r2SCAN+rVV10 gives CaPdCl6 [P-31c] a formation energy of -1.42 eV per atom.

r2SCAN meta-GGA gives Sr3Mo2O5I2 [I4/mmm] a formation energy of -2.24 eV per atom.